DFT results

compound  space group  method  result
CsMgH3  R-3m  r²SCAN  atomic volume 16.6 A^3/atom
Ba3Zn6Si4TeO20  C2/m  r²SCAN  electron Fröhlich coupling constant 2.75; electron polaron binding energy 134 meV; electron effective mass including polaronic renormalisation 0.78 m0; Fröhlich polaron coupling constant for holes 8.66; effective longitudinal optical phonon frequency 47 meV